We ran DFT-PBEsol on InF3 (indium(III) fluoride) [Pm-3m, No. 221] (at the lattice parameters of ScF3) and found that its mean NN distance is 2.013 angstrom and its mean distance between the indium site and the 6 closest atoms is 2.013 angstrom. We ran DFT-PBEsol on Co5Ir [P-62m, No. 189] (strained +3.6% in shear between [1-100] and [0001]) and found that its mean NN distance is 2.446 angstrom, its shortest Co nearest-neighbour distance is 2.438 angstrom and its longest Co–neighbour distance in the first coordination sphere is 2.572 angstrom. We ran DFT (r2SCAN) on Co6TiGe6 [P6/mmm, No. 191] (uniaxial [0001] strain of -2.25%, laterally clamped) and found that its mean NN distance is 2.377 angstrom, its shortest Ti nearest-neighbour distance is 2.480 angstrom and its longest Ti–neighbour distance in the first coordination sphere is 3.106 angstrom. When Cu4Ti3Nb2 [P-3m1, No. 164] (at the lattice parameters of Nb2Ti3Mo4) is calculated with DFT (r2SCAN), the mean NN distance is 2.633 angstrom and the mean distance between the copper site and the 8 closest atoms is 2.745 angstrom. When Ga8As3Sb5 [R3m, No. 160] (at the lattice parameters of In8As3Sb5) is calculated with DFT (r2SCAN), the mean NN distance is 2.714 angstrom and the mean distance between the gallium site and the 4 closest atoms is 2.770 angstrom. When Cu2CdHfSe4 [I-42m] (+1% uniaxial strain along [001], other dimensions held) is calculated with hybrid DFT (HSE06), the mean NN distance is 2.505 angstrom, the shortest Se nearest-neighbour distance is 2.475 angstrom and the longest Se–neighbour distance in the first coordination sphere is 2.666 angstrom. When Lu3O [P63/mcm, No. 193] (at the lattice parameters of Sc3O) is calculated with DFT-PBEsol, the mean NN distance is 2.261 angstrom and the mean distance between the lutetium site and the 2 closest atoms is 2.261 angstrom. When CdLuCsSe3 [Cmcm, No. 63] (at the lattice parameters of CsLuCdTe3) is calculated with DFT (r2SCAN), the mean NN distance is 2.912 angstrom and the mean first-shell distance ⟨R⟩ for the Se site is 2.859 angstrom. We ran DFT-PBEsol on Ir3Fe2 [C2/m, No. 12] (up-up-down spin configuration) and found that its mean NN distance is 2.569 angstrom. We ran r2SCAN+rVV10 on Sn3SSe5 [Cm] (on the lattice of Pt3SSe5) and found that its mean NN distance is 2.603 angstrom and its mean distance between the tin site and the 6 closest atoms is 2.626 angstrom. We ran DFT (r2SCAN) on Y4CNS2 [P2/m, No. 10] (biaxially strained by +1.6% in the (001) plane, cell otherwise fixed) and found that its mean NN distance is 2.595 angstrom, its shortest N nearest-neighbour distance is 2.530 angstrom and its longest N–neighbour distance in the first coordination sphere is 2.538 angstrom. We ran DFT-PBEsol on Ru2Sb3 [R-3c, No. 167] (at the lattice parameters of Fe2Sb3) and found that its mean NN distance is 2.476 angstrom and its mean distance between the ruthenium site and the 7 closest atoms is 2.546 angstrom. When Ni4Hf8As3P [Cm, No. 8] (biaxially strained by +1.5% in the (001) plane, cell otherwise fixed) is calculated with DFT (r2SCAN), the mean NN distance is 2.531 angstrom, the shortest Ni nearest-neighbour distance is 2.335 angstrom and the longest Ni–neighbour distance in the first coordination sphere is 3.023 angstrom. We ran DFT (r2SCAN) on BiAgSrBa [F-43m, No. 216] (biaxially strained by +2% in the (111) plane, cell otherwise fixed) and found that its mean NN distance is 3.555 angstrom, its shortest Sr nearest-neighbour distance is 3.540 angstrom and its longest Sr–neighbour distance in the first coordination sphere is 3.637 angstrom. We ran DFT (r2SCAN) on SnCaS3 [Cmcm, No. 63] (at the lattice parameters of SrSnS3) and found that its mean NN distance is 2.643 angstrom and its mean distance between the calcium site and the 8 closest atoms is 3.046 angstrom. When Ga3InTi2Dy [Fmm2, No. 42] (strained +1.8% in shear between [001] and [010]) is calculated with DFT-PBEsol, the mean NN distance is 2.727 angstrom, the shortest Ti nearest-neighbour distance is 2.713 angstrom and the longest Ti–neighbour distance in the first coordination sphere is 2.866 angstrom. We ran rev-vdW-DF2 on Ga3B5N6As2 [Pmm2, No. 25] (at the lattice parameters of Al3B5N6As2) and found that its mean NN distance is 1.616 angstrom and its mean first-shell distance ⟨R⟩ for the Ga site is 1.785 angstrom. When ilmenite-type zinc metatitanate [R-3, No. 148] (biaxially strained by +3% in the (0001) plane, cell otherwise fixed) is calculated with hybrid DFT (HSE06), the mean NN distance is 1.929 angstrom, the shortest O nearest-neighbour distance is 1.893 angstrom and the longest O–neighbour distance in the first coordination sphere is 2.324 angstrom. We ran DFT (r2SCAN) on Au2O (gold(I) oxide) [Imma, No. 74] (remark: doubtful) and found that its mean NN distance is 2.091 angstrom, its unit-cell edge length a is 7.437 angstrom, its b is 8.611 angstrom, its unit-cell parameter c is 3.275 angstrom and its mean distance between the gold site and the 2 closest atoms is 2.107 angstrom. We ran DFT (r2SCAN) on tetragonal rutile vanadium dioxide (uniaxial [110] strain of +2.4%, laterally clamped) and found that its mean NN distance is 1.918 angstrom, its shortest O nearest-neighbour distance is 1.910 angstrom and its longest O–neighbour distance in the first coordination sphere is 1.988 angstrom. When C18H14O2Se2 [P-1] (on the lattice of C18H14O2S2) is calculated with HSE06+D3, the mean NN distance is 1.171 angstrom and the mean distance between the selenium site and the 2 closest atoms is 1.860 angstrom. We ran DFT (r2SCAN) on Ga3AlNa4O8 [P1, No. 1] (at the lattice parameters of Cu4AlGa3O8) and found that its mean NN distance is 1.871 angstrom and its mean first-shell distance ⟨R⟩ for the Na site is 2.160 angstrom. When ZnMgSSe [Pm, No. 6] (biaxially strained by +1.6% in the (001) plane, cell otherwise fixed) is calculated with DFT-PBEsol, the mean NN distance is 2.417 angstrom, the shortest Mg nearest-neighbour distance is 2.454 angstrom and the longest Mg–neighbour distance in the first coordination sphere is 2.578 angstrom. We ran DFT (r2SCAN) on SnGa5Ba5 [P-6m2, No. 187] (biaxially strained by +2.4% in the (0001) plane, cell otherwise fixed) and found that its mean NN distance is 3.162 angstrom, its shortest Ba nearest-neighbour distance is 3.532 angstrom and its longest Ba–neighbour distance in the first coordination sphere is 4.461 angstrom.